First-principles data

Calculations on the gas-phase ligand exchange Sc(N(CH3)2)3 + AlH3 → ScH(N(CH3)2)2 + AlH2(N(CH3)2) with r²SCAN-D4//ωB97X-D3(BJ) (remark: not checked against measurements) yield a reaction enthalpy at 298 K of 0.3 kJ/mol. Calculations on the gas-phase protolysis Ru(EtCp)2 + HCOOH → Ru(EtCp)(HCOO) + EtCpH (EtCpH: 1-ethylcyclopentadiene) with ωB97M-V//ωB97X-D3(BJ) (remark: this method missed its lab check on transition metals' reaction enthalpies) yield a reaction enthalpy at 298 K of 194.6 kJ/mol, a Gibbs energy of reaction at 100 °C and 1 bar of 177.5 kJ/mol, a Gibbs energy of reaction at 200 °C and 1 bar of 173.1 kJ/mol, a Gibbs energy of reaction at 300 °C and 1 bar of 168.7 kJ/mol and a Gibbs energy of reaction at 400 °C and 1 bar of 164.4 kJ/mol. With r²SCAN-D4//ωB97X-D3(BJ), we obtain for the gas-phase proton-transfer reaction Ir(CH2CHCH2)(CO)3 + N2H4 → Ir(NH2NH)(CO)3 + CH3CHCH2 (remark: the same calculation in ωB97M-V missed its lab check on transition metals' reaction enthalpies) a reaction enthalpy at 298 K of 16.4 kJ/mol. Calculations on the gas-phase protolysis NiCp2 + HI → NiCpI + CpH with PW6B95-D3(BJ)//ωB97X-D3(BJ) (remark: the same calculation in ωB97M-V missed its lab check on transition metals' reaction enthalpies) yield a reaction enthalpy at 298 K of -9.8 kJ/mol. With CCSD(T)//PBE0-D3(BJ), we obtain for the gas-phase reaction PH2(SiMe3) → PH + SiHMe3 (remark: not checked against measurements) a reaction enthalpy at 298 K of 235.3 kJ/mol. With CCSD(T)//ωB97X-D3(BJ), we obtain for the addition channel of the gas-phase RuO4 + CH3OH reaction leading to RuO2(OHCH2O)(OH) (remark: not checked against measurements) a reaction enthalpy at 298 K of -167.6 kJ/mol. With PW6B95-D3(BJ)//ωB97X-D3(BJ), we obtain for the gas-phase oxidative addition Ru(CH3)Cp(CO) + HCl → RuH(CH3)CpCl(CO) (remark: the same calculation in ωB97M-V missed its lab check on transition metals' reaction enthalpies; a species has a lower, rearranged form) a reaction enthalpy at 298 K of -89.6 kJ/mol. With CCSD(T)//PBE0-D3(BJ), we obtain for the gas-phase reaction InH2Et → InH3 + C2H4 (remark: not checked against measurements) a reaction enthalpy at 298 K of 97.9 kJ/mol. With r²SCAN-D4//ωB97X-D3(BJ), we obtain for the gas-phase proton-transfer reaction SiBr4 + CH3OH → SiBr3OCH3 + HBr a reaction enthalpy at 298 K of -36.4 kJ/mol. With ωB97M(2)//PBE0-D3(BJ), we obtain for the gas-phase reaction Ti(CH3)2Cp2 → Ti(CH3)Cp2 + CH3 a reaction enthalpy at 298 K of 190.0 kJ/mol. With ωB97M-V//PBE0-D3(BJ), we obtain for the gas-phase reaction SbH2(tBu) → SbH + isobutane (remark: not checked against measurements) a reaction enthalpy at 298 K of 61.3 kJ/mol, a Gibbs energy of reaction at 298 K and 1 bar of 20 kJ/mol, a Gibbs energy of reaction at 500 K and 1 bar of -8 kJ/mol and a Gibbs energy of reaction at 700 K and 1 bar of -34 kJ/mol. With rev-vdW-DF2//PBE0-D3(BJ), we obtain for the gas-phase reaction MoO2F2 → MoO2F + F a reaction enthalpy at 298 K of 587.5 kJ/mol.